Rh deposition on an Rh(111) substrate by thermal ALD with sequential exposures to Rh(C5H7O2)(CO)2 and CH3CH(CH3)OH, doses: 10 Pa for 2 s then 100 Pa for 10 s, with 5 s purges, acac: acetylacetonate; a mean-field microkinetic model on rev-vdW-DF2 (worse than guessing on published processes) (remark: this model missed its lab check; the model has no sink for the precursor's carbon, so any that stays limits growth; saturation is unsure, as dense layers rebuild the surface; no growth of Rh, with solid C favoured; that may be false, as this functional puts deposition too far uphill; not yet steady); net Rh atom uptake per ALD cycle at 100 °C 0.013 atoms/nm²